DFT results

Q: What does GFN1-xTB (tight binding) give for Bi1 Ga3 In1 P3 (space group R3m)?
A: The C44 is 24.00 GPa, the Hill-averaged Poisson ratio is 0.313, the isotropic aggregate VP is 4.351 km s⁻¹, the speed of sound (shear waves, polycrystal) is 2.269 km s⁻¹ and the Debye temperature from elastic wave velocities is 254.4 K.

Task: estimate the PBEsol result for Cd4 Se1 Sn2 Te5 (space group P3m1).
Answer: C44 28.78 GPa, Hill-averaged Poisson ratio 0.315, isotropic aggregate VP 3.479 km s⁻¹, speed of sound (shear waves, polycrystal) 1.808 km s⁻¹ and Debye temperature from elastic wave velocities 199.8 K

Q: What does Stillinger-Weber (force field) give for Cd2HgS2Te (space group P3m1)?
A: The C44 is 24.02 GPa, the Hill-averaged Poisson ratio is 0.298, the isotropic aggregate VP is 3.769 km s⁻¹, the speed of sound (shear waves, polycrystal) is 2.022 km s⁻¹ and the Debye temperature from elastic wave velocities is 222.4 K.

Q: What does PET-OMAD-S (machine-learned potential) give for PdAgZn (space group I4mm)?
A: The C44 is 72.64 GPa, the Hill-averaged Poisson ratio is 0.363, the isotropic aggregate VP is 4.248 km s⁻¹, the speed of sound (shear waves, polycrystal) is 1.970 km s⁻¹ and the Debye temperature from elastic wave velocities is 269.5 K.

Task: estimate the SevenNet-0 (machine-learned potential) result for NaBaTa2O6 (space group P4/mmm).
Answer: C44 68.85 GPa, Hill-averaged Poisson ratio 0.289, isotropic aggregate VP 6.209 km s⁻¹, speed of sound (shear waves, polycrystal) 3.381 km s⁻¹ and Debye temperature from elastic wave velocities 472.4 K

Q: What does MACE-MPA-0 (machine-learned potential) give for Au1 Ni2 Si1 (space group I4/mcm)?
A: The C44 is 47.77 GPa, the maximum zone-centre vibrational frequency of the computational cell is 327.7 cm-1, the Hill-averaged Poisson ratio is 0.346, the isotropic aggregate VP is 4.385 km s⁻¹, the speed of sound (shear waves, polycrystal) is 2.128 km s⁻¹ and the Debye temperature from elastic wave velocities is 303.3 K.

Q: What does PET-OMat-S (machine-learned potential) give for Ir1 Pd1 (space group P4/mmm)?
A: The C44 is 154.3 GPa, the Hill-averaged Poisson ratio is 0.297, the isotropic aggregate VP is 4.918 km s⁻¹, the speed of sound (shear waves, polycrystal) is 2.645 km s⁻¹ and the Debye temperature from elastic wave velocities is 358.3 K.

Q: What does PET-OMat-S (machine-learned potential) give for Al1 Au1 Sc2 (space group P4/mmm)?
A: The C44 is 64.58 GPa, the Hill-averaged Poisson ratio is 0.341, the isotropic aggregate VP is 4.338 km s⁻¹, the speed of sound (shear waves, polycrystal) is 2.132 km s⁻¹ and the Debye temperature from elastic wave velocities is 263.7 K.

Q: What does MACE-MPA-0 (machine-learned potential) give for O6 Pt1 Se1 Sr1 (space group P312)?
A: The C44 is 31.60 GPa, the Hill-averaged Poisson ratio is 0.301, the isotropic aggregate VP is 5.046 km s⁻¹, the speed of sound (shear waves, polycrystal) is 2.691 km s⁻¹ and the Debye temperature from elastic wave velocities is 372.2 K.

Task: estimate the Stillinger-Weber (force field) result for Cd2Zn5S5Te2 (space group R3m).
Answer: C44 29.63 GPa, Hill-averaged Poisson ratio 0.317, isotropic aggregate VP 5.387 km s⁻¹, speed of sound (shear waves, polycrystal) 2.786 km s⁻¹ and Debye temperature from elastic wave velocities 323.3 K

Q: What does HSE06 give for Nb1 Pt1 Ti2 (space group Fm-3m)?
A: The C44 is 32.98 GPa, the Hill-averaged Poisson ratio is 0.383, the isotropic aggregate VP is 4.987 km s⁻¹, the speed of sound (shear waves, polycrystal) is 2.173 km s⁻¹ and the Debye temperature from elastic wave velocities is 291.5 K.

Q: What does PET-MAD-S 1.6 (machine-learned potential) give for In2PbI6 (space group R3)?
A: The C44 is 6.00 GPa, the Hill-averaged Poisson ratio is 0.319, the isotropic aggregate VP is 1.750 km s⁻¹, the speed of sound (shear waves, polycrystal) is 0.902 km s⁻¹ and the Debye temperature from elastic wave velocities is 86.17 K.

Task: estimate the PET-OMat-S (machine-learned potential) result for TaPt (space group P4/mmm).
Answer: C44 148.4 GPa, Hill-averaged Poisson ratio 0.279, isotropic aggregate VP 4.570 km s⁻¹, speed of sound (shear waves, polycrystal) 2.531 km s⁻¹ and Debye temperature from elastic wave velocities 330.4 K

Q: What does MACE-MPA-0 (machine-learned potential) give for Ba1 In4 La1 (space group P6/mmm)?
A: The C44 is 20.14 GPa, the maximum zone-centre vibrational frequency of the computational cell is 145.2 cm-1, the Hill-averaged Poisson ratio is 0.228, the isotropic aggregate VP is 2.802 km s⁻¹, the speed of sound (shear waves, polycrystal) is 1.664 km s⁻¹ and the Debye temperature from elastic wave velocities is 172.9 K.

Q: What does MACE-MPA-0 (machine-learned potential) give for Cd2 Hg2 S1 Se3 (space group P3m1)?
A: The C44 is 11.37 GPa, the Hill-averaged Poisson ratio is 0.354, the isotropic aggregate VP is 3.049 km s⁻¹, the speed of sound (shear waves, polycrystal) is 1.449 km s⁻¹ and the Debye temperature from elastic wave velocities is 156.8 K.

Task: estimate the PET-OMat-S (machine-learned potential) result for Ge2 Mg1 Rh2 Y1 (space group P-3m1).
Answer: C44 53.51 GPa, Hill-averaged Poisson ratio 0.282, isotropic aggregate VP 5.009 km s⁻¹, speed of sound (shear waves, polycrystal) 2.760 km s⁻¹ and Debye temperature from elastic wave velocities 351.1 K

Task: estimate the PET-OMat-S (machine-learned potential) result for Be1 Hg2 Mg1 Te4 (space group I-42m).
Answer: C44 24.09 GPa, Hill-averaged Poisson ratio 0.308, isotropic aggregate VP 3.174 km s⁻¹, speed of sound (shear waves, polycrystal) 1.670 km s⁻¹ and Debye temperature from elastic wave velocities 174.9 K

Task: estimate the PET-OMat-S (machine-learned potential) result for Mg2CoCu3 (space group R-3m).
Answer: C44 38.31 GPa, maximum zone-centre vibrational frequency of the computational cell 318.3 cm-1, Hill-averaged Poisson ratio 0.299, isotropic aggregate VP 5.178 km s⁻¹, speed of sound (shear waves, polycrystal) 2.772 km s⁻¹ and Debye temperature from elastic wave velocities 382.4 K

Task: estimate the MACE-MPA-0 (machine-learned potential) result for La1 O1 Ti1 (space group P4/nmm).
Answer: C44 37.13 GPa, Hill-averaged Poisson ratio 0.318, isotropic aggregate VP 5.047 km s⁻¹, speed of sound (shear waves, polycrystal) 2.609 km s⁻¹ and Debye temperature from elastic wave velocities 333.9 K

Task: estimate the SevenNet-0 (machine-learned potential) result for Mg3HgO4 (space group P4/nmm).
Answer: C44 60.04 GPa, Hill-averaged Poisson ratio 0.349, isotropic aggregate VP 5.696 km s⁻¹, speed of sound (shear waves, polycrystal) 2.744 km s⁻¹ and Debye temperature from elastic wave velocities 408.5 K

Q: What does PBEsol give for F5 Na1 O1 Rb2 Ti1 (space group I4mm)?
A: The C44 is 26.09 GPa, the maximum zone-centre vibrational frequency of the computational cell is 862.1 cm-1, the Hill-averaged Poisson ratio is 0.255, the isotropic aggregate VP is 4.453 km s⁻¹, the speed of sound (shear waves, polycrystal) is 2.554 km s⁻¹ and the Debye temperature from elastic wave velocities is 341.2 K.

Q: What does PET-MAD-S 1.6 (machine-learned potential) give for Mo8 Pd1 (space group I4/mmm)?
A: The C44 is 84.65 GPa, the Hill-averaged Poisson ratio is 0.326, the isotropic aggregate VP is 5.370 km s⁻¹, the speed of sound (shear waves, polycrystal) is 2.731 km s⁻¹ and the Debye temperature from elastic wave velocities is 363.2 K.

Task: estimate the MACE-MPA-0 (machine-learned potential) result for Al1 Co2 La2 Si1 (space group P4mm).
Answer: C44 18.03 GPa, Hill-averaged Poisson ratio 0.246, isotropic aggregate VP 3.475 km s⁻¹, speed of sound (shear waves, polycrystal) 2.017 km s⁻¹ and Debye temperature from elastic wave velocities 242.0 K

Q: What does SevenNet-l3i5 (machine-learned potential) give for Lu1 S1 Se1 Tl1 (space group P-6m2)?
A: The C44 is 15.51 GPa, the Hill-averaged Poisson ratio is 0.300, the isotropic aggregate VP is 3.033 km s⁻¹, the speed of sound (shear waves, polycrystal) is 1.622 km s⁻¹ and the Debye temperature from elastic wave velocities is 179.8 K.